Computed values

Within PBE0-D3(BJ)//ωB97X-D3(BJ), the gas-phase silylation MoH2Cp2 + SiH4 → MoH(SiH3)Cp2 + H2 (remark: not checked against measurements) is found to have a 298 K activation enthalpy for the singlet channel measured from the separated-reactant asymptote of 174.7 kJ/mol.
An O atom (neighbours Ga at 1.87 Å (which has 4 O), Ga at 1.96 Å (3 O), Zn at 2.05 Å (4 O), Zn at 2.08 Å (4 O); 2.88 Å from the defect) at an O vacancy (charge +1; the missing O was bonded to 1 Ga and 2 Zn; nearest metals Ga at 1.7 Å, Zn at 2.0 Å, Zn at 2.1 Å, Zn at 2.9 Å and Zn at 3.8 Å) in amorphous Ga-Zn oxide (Ga:Zn = 1:1) was studied in LAK on r2SCAN geometries (remark: not checked against measurements; a learned potential made the glass; this form is never the stable one in HSE06), where its one-third of the trace of the ¹⁷O hyperfine tensor equals -37.1 MHz, its smallest-magnitude principal value of the ¹⁷O hyperfine tensor equals -29.3 MHz, its principal ¹⁷O hyperfine coupling constant of intermediate magnitude equals -29.3 MHz and its ¹⁷O hyperfine principal value (largest in magnitude) equals -52.6 MHz.
Within HSE06 (relaxed in HSE06), (N$_{2}$)_i in amorphous In–Ga–Zn–O (In:Ga:Zn = 2:2:1) (at the edge of a void, where it stays intact as N$_{2}$ at net charge 0, neither N attached to a metal, electron chemical potential at the CBM, N$_{2}$ gas reservoir) (remark: a learned potential made the glass; not checked against measurements; without dispersion; one site in one model) is found to have an E$_{f}$ (q = 0) of 0.44 eV.
Within B2GP-PLYP-D3(BJ)//ωB97X-D3(BJ), the gas-phase dissociative ionization e⁻ + Zn(OH)(iPr-amd) → Zn(OH)⁺ + iPr-amd + 2 e⁻ (iPr-amd: N,N'-diisopropylacetamidinato) (remark: not checked against measurements) is found to have a thermodynamic threshold energy at 0 K of 12.52 eV.
Within r2SCAN meta-GGA, an In atom (bonded to 5 O; 2.86 Å from the defect) at interstitial H (charge -1; as a hydroxyl; nearest metals In at 2.6 Å, Zn at 2.7 Å, In at 2.7 Å, In at 2.7 Å and In at 2.8 Å) in amorphous 2:1:2 indium-gallium-zinc oxide (remark: not checked against measurements; a learned potential made the glass; it may ionize in a larger cell; metals trap two of the electrons, and in HSE06 such forms are almost never as stable as charge +1; includes a lasting rearrangement of the glass; without the cell's charged background, about 0.2 eV higher per unit of positive charge; with the core hole its sign may differ) is found to have a ΔE$_{B}$(In 1s, initial state) with respect to the pristine-film In average of 0.56 eV and an In 1s binding energy shift without final-state effects, relative to the same atom in the absence of the defect of 0.04 eV.
a vacancy of W in free-standing monolayer WSe2 (2H) under 2% biaxial compression was studied in r2SCAN+rVV10 with spin–orbit coupling (remark: such values missed their lab check), where its (+/0) charge transition level above the VBM equals -0.22 eV, its donor ionization energy (+/0) equals 1.64 eV, its absolute (+1/0) transition level (vacuum level = 0) equals -5.25 eV, its acceptor ionization energy (0/−) equals 0.79 eV, its (0/−) charge transition level below the CBM equals 0.63 eV and its absolute (0/-1) transition level (vacuum level = 0) equals -4.23 eV.
solid Hf(C11H19O4)2(OtBu)2 (C11H19O4 has SMILES CC(C)(C)OC(=O)C=C([O-])OC(C)(C)C) (molecular crystal, space group P-1, 4 formula units per primitive cell, hypothetical packing copied from the Zr analogue, an ordered model of a disordered crystal) was studied in rev-vdW-DF2, where its Hf-O bond length (avg.) equals 2.076 Å, its shortest C···H contact between neighbouring molecules equals 2.70 Å, its shortest intermolecular H···H distance equals 2.16 Å and its shortest O···H contact between neighbouring molecules equals 2.46 Å.
the gas-phase dissociation Mo(PF3)5⁻ → Mo(PF3)4 + PF3⁻ was studied in ωB97M-V//ωB97X-D3(BJ) (remark: not checked against measurements), where its D(0 K) equals 4.62 eV.
Within r2SCAN meta-GGA, a Ga atom (bonded to 4 O; 2.67 Å from the defect) at interstitial H (charge -1; as a hydroxyl; nearest metals Zn at 2.2 Å, In at 2.4 Å, In at 2.6 Å, Ga at 2.7 Å and Zn at 3.2 Å) in amorphous 4:1:1 indium-gallium-zinc oxide (remark: not checked against measurements; a learned potential made the glass; the structure isn't a minimum in HSE06; metals trap two of the electrons, and in HSE06 such forms are almost never as stable as charge +1; includes a lasting rearrangement of the glass; without the cell's charged background, about 0.2 eV higher per unit of positive charge; with the core hole its sign may differ) is found to have a ΔE$_{B}$(Ga 1s, initial state) with respect to the pristine-film Ga average of -0.06 eV and a Ga 1s binding energy shift without final-state effects, relative to the same atom in the absence of the defect of 0.06 eV.
AlMe3 adsorbed on bare Ge(100), with buckled dimers (p(2×2)) (molecular adsorption, coverage 0.78 nm⁻²) was studied in RPBE-D3//r2SCAN+rVV10 (remark: the same calculation in r2SCAN+rVV10 missed its lab check; at best metastable, as a reacted form is lower in r2SCAN+rVV10), where its E$_{ad}$ with ½ E(Al2Me6) as the gas-phase reference equals -0.05 eV.
Within transition-state theory on optB88-vdW//r2SCAN+rVV10, the reaction Ru(tmm)(CO)3 → Ru(tmm)(CO)2* + CO (Ru(tmm)(CO)3 = tricarbonyl(trimethylenemethane)ruthenium) at a full inhibitor layer of butyltrihydroxysilane (bound by Si(nBu)(OH)3 + NH2* → SiC4H11O3* + NH3; 3.4 per nm²) on amorphous Si$_{3}$N$_{4}$ film surface with NH$_{2}$ and NH site densities of 4.3 and 4.3 nm⁻², respectively (1.16 nm² supercell, gas pressure 10 Pa) (remark: not checked against measurements; from a constrained structure, not a true saddle; its edge-sharing tetrahedra may be unusually reactive; one patch of a glass that a learned potential made; the slab has a lower form; with estimated vibrations) is found to have a lg(k/s⁻¹) for the reaction starting from the adsorbed state, 250 °C of -30.5.
Within scalar-relativistic r2SCAN, an isolated pair of neutral H and Zr atoms (lowest electronic state found) is found to have a HOMO level at 1.2 Å separation of -3.22 eV, a HOMO level at 1.3 Å separation of -3.23 eV, a HOMO level at 1.4 Å separation of -3.27 eV and a HOMO level at 1.5 Å separation of -3.33 eV.
An ordered monolayer of the thiol C12H10S (R-SH → RS* + ½ H2, R = biphenyl-4-yl) on adsorbate-free W(110) surface (packing density 4.72 molecules/nm², 2 per supercell) was studied in rev-vdW-DF2 (remark: this kind of calculation missed its lab check), where its SAM thickness (uncoated surface's top atom to molecules' top atom, H atoms excluded) equals 10.5 Å.
Within PBE0-D3(BJ) on r2SCAN+rVV10 geometries, the reaction Si-H + HF → Si-F + H2 of one molecule with one Si-H bond in a-SiCN:H with 39 at.% H (modeled as Si$_{36}$N$_{22}$C$_{28}$H$_{54}$) (Si–H 1.5 Å, one bond taken as typical, target Si bearing 1 H, 1 N and 2 C, outgoing H linked to 1 Si) (remark: barely checked against measurements; the glass is a bond-switching model; probably about 0.2 eV too low, to judge by coupled cluster on molecules) is found to have an E$_{TS}$ (vs. free gas + empty glass) of 1.22 eV and an activation energy E$_{a}$ from the lowest-energy pre-reaction state at the bond of 1.52 eV.
Within optB88-vdW//r2SCAN+rVV10, the reaction OH* + PhCOOH → C7H5O2* + H2O (PhCOOH = benzoic acid) on a-Al$_{2}$O$_{3}$ (7.2 OH/nm²) (surface cell area 1.11 nm²) (remark: not checked against measurements; one patch of a glass that a learned potential made; the slab has a lower form) is found to have a reaction energy to the adsorbed products, relative to the separated reactants of -1.27 eV.
a Si vacancy near the interface of SiO2 on Si0.75Ge0.25(110) strained to Si (4.5 Å into the Si0.75Ge0.25 from interface 2, at a site bonded to 1 Ge + 3 Si) was studied in HISS (remark: one site in one model; a nearby site is lower; a lower state of another sort isn't counted; a broken-symmetry spin state; the same calculation in HSE06 missed its lab check), where its U_eff (q = -1) equals 0.41 eV.
Within transition-state theory on optB88-vdW//r2SCAN+rVV10, (dimethylamino)trimethylsilane adsorbed on Ir(111) (clean surface) (1.02 nm² supercell, gas pressure 10 Pa) (remark: not checked against measurements) is found to have a log10 of the equilibrium fractional coverage by the intact molecule at 250 °C, ignoring reactions of -3.9.
the formation of Mo(CO)5* and CO* from Mo(CO)6* on the (110) facet of Mo already carrying 9.1 CO* per nm² (1.75 nm² surface supercell) was studied in harmonic transition-state theory on RPBE//rev-vdW-DF2 (remark: may be too fast, as any rise to the separated fragments isn't counted), where its log10 of the probability of reaction per impinging gas molecule at 300 °C, provided the layer does not block it equals -20.2.
Within r2SCAN+rVV10, wurtzite GaN with Gd on 8.33% of the cation sites (stress-free, one quasi-random Ga44Gd4N48 cell, uniform polarization reversal through the layered hexagonal structure) (remark: this method missed its lab check; real films switch at far lower fields) is found to have a theoretical intrinsic coercivity from the steepest slope of the polarization-reversal path, forward of 36.5 MV/cm and an intrinsic coercive field from the maximum slope of the switching path, backward of 36.4 MV/cm.
Within DD-r2SCAN, a Rh$_{\mathrm{Si}}$ center in 3C-silicon carbide (charge-state-specific ground-state geometry) (remark: not checked against measurements) is found to have a relaxation volume (charge state +1, electron reservoir at the VBM) of 4.2 Å³, a charge-state +1 relaxation volume, Fermi level pinned to the conduction band edge of 3.9 Å³, a sensitivity of the defect formation energy to biaxial tensile strain in the (001) plane, charge state +1, electron chemical potential at the VBM of -83 meV/% and a rate of change of formation energy with axial tensile strain, stress applied along [110] only, charge +1, electron chemical potential at the valence band maximum of -44 meV/%.
gaseous Ge(NH2)2⁺ (doublet, cation of: diamidogermanium) was studied in ωB97X-D3(BJ), where its ZPE correction equals 1.395 eV, its lowest vibrational frequency in the harmonic approximation equals 170 cm⁻¹ and its highest harmonic frequency equals 3647 cm⁻¹.
Within ωB97X-D3(BJ), gaseous LaCl2(NEtMe) (name: dichloro(ethylmethylamido)lanthanum) is found to have a centre-to-ligand La–Cl distance of 2.630 Å, a d(La–N) of 2.248 Å, a Cl–La–Cl angle of 123 °, a Cl-La-N bond angle (min.) of 115 ° and a θ$_{max}$(Cl–La–N) of 122 °.
Within r2SCAN meta-GGA, O at the coherent interface of Ir(111) with Ru(0001) (most stable interstitial site, one solute atom per 0.77 nm², matched at 1:1 surface cells, rotated by 0°, Ru strained by 0.5% and 0.5%) (remark: not checked against measurements; an idealized interface, with no sites tried inside the Ru) is found to have an energy of the segregated solute minus that of the solute on a substitutional site in bulk Ir of -0.48 eV.
Within r2SCAN meta-GGA, an O atom (bonded to 2 Ti at 1.92 to 2.09 Å and 1 Zr at 2.03 Å; 2.5 Å from the defect's centre; 1.8 Å into the amorphous ZrO2 from the electrode's outer plane) at interstitial O (1.7 Å into the amorphous ZrO2 from the electrode's outer plane) in a stack of a-ZrO$_{2}$ between two TiN(001) contacts (5.2 extra O/nm²) (remark: one small model of the interface; includes a wider rearrangement of the stack; atoms move off their sites) is found to have a Bader partial charge q of oxygen (ground state) of -1.19 e and a number of electrons gained by the core-ionized atom in bands within ~1 eV of E$_{F}$ of -0.01.
Within scalar-relativistic MP2, a single gas-phase pair of neutral Ti and Sr atoms (ΔE = E$_{pair}$ − ΣE_atom, lowest electronic state identified) (remark: not checked against measurements) is found to have an interaction energy at a separation of 1.5 Å of 16.83 eV, an interaction energy at a separation of 1.6 Å of 11.49 eV, an interaction energy at a separation of 1.8 Å of 5.313 eV, an interaction energy at a separation of 2 Å of 2.562 eV and an interaction energy at a separation of 2.6 Å of 0.917 eV.
Within rev-vdW-DF2, CH$_{2}$OH(ads) on Cl-precovered Rh(111) with an Cl areal density of 7.0 × 10^14 cm⁻² (supercell area of 1.01 nm²) is found to have a net QTAIM charge on the adsorbate of 0.02 e, an adsorption-induced work function change of 0.01 eV and a top harmonic vibrational frequency of the adsorbed species of 3088 cm⁻¹.
Within PBEsol on r2SCAN+rVV10 geometries, a shorted capacitor of tetragonal (P4mm) BaTiO3 (001) between SrO-ended SrRuO3(001) electrodes (17 cation planes thick, ending in TiO2, cubic perovskite SrRuO3 strained to fit the film, abrupt single-domain model, with Zr in place of all the outermost cations at its top interface, polarized toward the top interface) (remark: the same calculation in HSE06 missed its lab check) is found to have an n-type Schottky barrier with polarisation pointing away from the interface of 0.92 eV, a Schottky barrier for electrons Φ$_{Bn}$ (P toward the contact) of 0.37 eV, a hole SBH at the interface on the tail side of the polarization vector of 0.89 eV and a hole Schottky barrier height with polarization pointing toward the interface of 1.44 eV.
the MoSi$_{2}$(110) surface step MoCl$_{3}$(a) → MoCl$_{2}$(a) + Cl(a) (tetragonal phase, Mo/Si-terminated) was studied in optB88-vdW//rev-vdW-DF2 (remark: the same calculation in rev-vdW-DF2 missed its lab check; no saddle, and the path may rise further), where its ΔE$_{max}$ of the proposed path vs. adsorbed reactant equals 0.06 eV.
Within r2SCAN meta-GGA, an In atom (bonded to 4 O and 1 H; to 4 O without the defect; 1.97 Å from the defect) at an O vacancy holding two H (charge +2; as one H on metal and a hydroxyl; the missing O was bonded to 3 In and 1 Zn; nearest metals In at 1.9 Å, In at 2.3 Å, Zn at 2.6 Å, In at 2.8 Å and In at 3.4 Å) in amorphous 10:1:1 indium-gallium-zinc oxide (remark: such values missed their lab check, which had only other elements; a learned potential made the glass) is found to have a ¹¹⁵In quadrupole coupling C_Q (eQV_zz/h) of -296 MHz and a η$_{Q}$ of 0.15.
The reaction MoCl5 → MoCl4* + Cl* at a full inhibitor layer of (dimethylamino)trimethylsilane (bound by SiMe3(NMe2) → SiC5H14N* + ½ H2; 1.8 per nm²), less one molecule per cell, on bare Pt(111) (1.67 nm² cell, gas at 10 Pa) was studied in transition-state theory on optB88-vdW//r2SCAN+rVV10 (remark: not checked against measurements; an unconfirmed saddle; its electronic state is in doubt; with estimated vibrations), where its Arrhenius activation energy at 400 °C, relative to the adsorbed state equals 0.17 eV, its lg(k/s⁻¹) for the reaction starting from the adsorbed state, 400 °C equals 11.9 and its log10 of the forward turnover frequency in s⁻¹ at 400 °C, neglecting the reverse reaction equals 4.1.
free-standing 2H-WS$_{2}$ monolayer with Pd at the S site was studied in r2SCAN+rVV10 with spin–orbit coupling (remark: such values missed their lab check), where its acceptor ionization energy (0/−) equals 1.89 eV, its (0/−) charge transition level below the CBM equals -0.17 eV and its absolute (0/-1) transition level (vacuum level = 0) equals -3.84 eV.
Ti(CH3CH(CH3)O)3(CH3C(CH3)O) adsorbed on Al-terminated γ-TiAl(110) was studied in r2SCAN+rVV10//rev-vdW-DF2 (remark: the same calculation in rev-vdW-DF2 missed its lab check; the slab's lower magnetic state isn't used), where its reaction energy to form it from solid titanium and gaseous CH$_{4}$, H$_{2}$O and H$_{2}$ equals 2.40 eV.